Calculated properties

Q: What does GGA-PBEsol give for Ba2Cu3In9Sr (Fmm2, #42) (on the lattice of Ba2SrAu3In9)?
A: The calculated band gap is 0.00 eV.